DFT results

Rb3Cl2Br (P-3m1), on the lattice of K3Cl2Br
functional: PBEsol
lowest optical phonon at the zone centre (negative if imaginary): 68.02 cm⁻¹
mean electronic relative permittivity: 2.646
long-wavelength refractive index (mean over directions): 1.627
birefringence (extraordinary less ordinary index): -0.002

ZrWTi3C5 (R3m)
functional: PET-MAD-S 1.6 (machine-learned potential)
lowest optical phonon at the zone centre (negative if imaginary): 64.59 cm⁻¹

TlNaCdS2 (#13)
functional: PET-MAD-S 1.6 (machine-learned potential)
lowest optical phonon at the zone centre (negative if imaginary): -77.45 cm⁻¹

Rh7Zn (#225)
functional: GFN1-xTB (tight binding)
lowest optical phonon at the zone centre (negative if imaginary): 77.72 cm⁻¹

Fr8ZrTiTe8 (#38)
functional: PET-MAD-S 1.6 (machine-learned potential)
lowest optical phonon at the zone centre (negative if imaginary): 15.92 cm⁻¹

Pb5C2Ge3 (#160)
functional: PET-OMAD-S (machine-learned potential)
lowest optical phonon at the zone centre (negative if imaginary): 17.59 cm⁻¹

TiCu3Al2 (P63/mmc)
functional: EAM (force field)
remark: doubtful: it relaxed to a cell whose proportions differ from the given one's by over 8%
lowest optical phonon at the zone centre (negative if imaginary): -71.59 cm⁻¹

Ge2SnTiO6 (#225)
functional: PBEsol
lowest optical phonon at the zone centre (negative if imaginary): -262.9 cm⁻¹

MoCo3Si5 (#119)
functional: PBEsol
lowest optical phonon at the zone centre (negative if imaginary): 141.7 cm⁻¹

Ca2OPo (#129)
functional: PET-MAD-S 1.6 (machine-learned potential)
lowest optical phonon at the zone centre (negative if imaginary): 47.66 cm⁻¹

CdBi2O4 (#12)
functional: MACE-MPA-0 (machine-learned potential)
lowest optical phonon at the zone centre (negative if imaginary): -48.19 cm⁻¹

Hf3Ta3Si4 (#38)
functional: PET-OMat-S (machine-learned potential)
lowest optical phonon at the zone centre (negative if imaginary): 88.67 cm⁻¹

FeRh4AuGa2 (#123)
functional: LDA
lowest optical phonon at the zone centre (negative if imaginary): 101.9 cm⁻¹

ScZrRuIn (#99)
functional: PET-MAD-S 1.6 (machine-learned potential)
lowest optical phonon at the zone centre (negative if imaginary): 81.31 cm⁻¹

Sc4RhCo2Ag (#166)
functional: PET-OMat-S (machine-learned potential)
lowest optical phonon at the zone centre (negative if imaginary): 85.09 cm⁻¹

Sc2OsCu (#123)
functional: PBEsol
lowest optical phonon at the zone centre (negative if imaginary): 122.5 cm⁻¹